Simulation summary

- gaseous W(CO)5(PH3)⁻, doublet, anion of: pentacarbonyl(phosphine)tungsten: ωB97X-D3(BJ) (remark: the ion is at best metastable) largest C–W–P bond angle 180 deg